Computed values

When MgZn3O4 [Cmmm] (-2.4% uniaxial strain along [100]) is calculated with HSE06+BSE, the n at 589 nm including e–h interaction is 2.082.
We ran LDA on Li<sub>3</sub>Ga [Fm-3m, #225] and found that its density of states N(E) averaged over approximately E<sub>F</sub> ± 0.2 eV is 0.380 states/eV per atom and its mean Fermi speed is 8.268 10⁵ m/s.
When α-PbBiVO<sub>5</sub> (-1% uniaxial strain parallel to [001]) is calculated with r2SCAN, the theoretical bandgap is 3.08 eV.
When Mo<sub>5</sub>Al [P2/m, #10] is calculated with r²SCAN+D3(BJ)-ATM, the volume per atom is 15.3 Å^3/atom.